First-principles data

| compound | space group | functional | lowest zone-center optical phonon frequency (negative if imaginary) [1/cm] |
|---|---|---|---|
| BiZr | P4/nmm, no. 129 | SG4 | 67.96 |